First-principles data

* bare Cu(111), methoxo(methyl)bis(methylcyclopentadienyl)hafnium adsorbed on a full inhibitor layer of 3-hexyne (bound by hexyne → C6H9* + ½ H2; 2.7 per nm²), 1.48 nm² cell: r2SCAN+rVV10 shortest distance from the molecule's H to an inhibitor's H 2.23 Å, height of the precursor's Hf above the undisturbed layer's top heavy atom 3.0 Å, net Bader charge of the adsorbed molecule 0.00 e
* clean W(110), tetrakis(dimethylamido)hafnium adsorbed on a full inhibitor layer of thiophene (bound by thiophene → C4H4S*; 2.7 per nm²), 1.48 nm² supercell: r2SCAN+rVV10 shortest distance from the molecule's H to an inhibitor's H 2.08 Å, height of the precursor's Hf above the undisturbed layer's top heavy atom 3.4 Å, net Bader charge of the adsorbed molecule -0.01 e
* clean Ru(0001), tricarbonyl(trimethylenemethane)ruthenium adsorbed on a full inhibitor layer of 3-hexyne (bound by hexyne → C6H9* + ½ H2; 3.2 per nm²), 1.57 nm² supercell: r2SCAN+rVV10 shortest distance from the molecule's H to an inhibitor's H 2.21 Å, height of the precursor's Ru above the undisturbed layer's top heavy atom 2.8 Å, net Bader charge of the adsorbed molecule -0.02 e
* clean Mo(110), bis(ethylcyclopentadienyl)ruthenium adsorbed on a full inhibitor layer of ethanol (bound by EtOH → C2H5O* + ½ H2; 5.9 per nm²), less one molecule per cell,, 1.54 nm² supercell: r2SCAN+rVV10 (remark: the reference layer relaxed to a lower form) shortest distance from the molecule's H to an inhibitor's H 2.29 Å, height of the precursor's Ru above the undisturbed layer's top heavy atom 2.8 Å, net Bader charge of the adsorbed molecule 0.01 e
* TiN(100) (clean surface), bis(ethylbenzene)molybdenum adsorbed on a full inhibitor layer of ethanol (bound by EtOH → C2H5O* + ½ H2; 6.7 per nm²), 1.78 nm² supercell: r2SCAN+rVV10 (remark: its electronic state is in doubt) shortest distance from the molecule's H to an inhibitor's H 2.17 Å, height of the precursor's Mo above the undisturbed layer's top heavy atom 3.9 Å, net Bader charge of the adsorbed molecule 0.10 e
* amorphous HfO₂ surface with an OH density of 6.7 nm⁻², tetrakis(dimethylamido)hafnium adsorbed on a full inhibitor layer of 2,2,6,6-tetramethyl-3,5-heptanedione (enol) (bound by Hthd + OH* → C11H19O2* + H2O; 1.7 per nm²), 1.19 nm² supercell: r2SCAN+rVV10 (remark: one patch of a glass that a learned potential made) shortest distance from the molecule's H to an inhibitor's H 2.28 Å, height of the precursor's Hf above the undisturbed layer's top heavy atom 1.3 Å, net Bader charge of the adsorbed molecule 0.01 e
* amorphous Si₃N₄, surface groups: 4.3 NH₂/nm² + 4.3 NH/nm², bis(ethylbenzene)molybdenum adsorbed on a full inhibitor layer of acetic acid (bound by AcOH + NH2* → C2H3O2* + NH3; 4.3 per nm²), less one molecule per cell,, 1.16 nm² supercell: r2SCAN+rVV10 (remark: one patch of a glass that a learned potential made; the slab has a lower form) shortest distance from the molecule's H to an inhibitor's H 2.16 Å, height of the precursor's Mo above the undisturbed layer's top heavy atom 1.5 Å, net Bader charge of the adsorbed molecule 0.04 e
* amorphous Al₂O₃ surface with an OH density of 7.2 nm⁻², bis(ethylbenzene)molybdenum adsorbed on a full inhibitor layer of ethanol (bound by EtOH + OH* → C2H5O* + H2O; 5.4 per nm²), 1.11 nm² supercell: r2SCAN+rVV10 (remark: crowded by its periodic images; one patch of a glass that a learned potential made; the slab has a lower form) shortest distance from the molecule's H to an inhibitor's H 2.17 Å, height of the precursor's Mo above the undisturbed layer's top heavy atom 2.3 Å, net Bader charge of the adsorbed molecule 0.01 e
* amorphous SiO₂ surface with an OH density of 4.1 nm⁻², tetrakis(tert-butoxo)hafnium adsorbed on a full inhibitor layer of (dimethylamino)trimethylsilane (bound by SiMe3(NMe2) + H* → SiC3H9* + C2H7N; 2.8 per nm²), 1.45 nm² supercell: r2SCAN+rVV10 (remark: one patch of a glass that a learned potential made; the slab has a lower form) shortest distance from the molecule's H to an inhibitor's H 2.26 Å, height of the precursor's Hf above the undisturbed layer's top heavy atom 3.2 Å, net Bader charge of the adsorbed molecule 0.00 e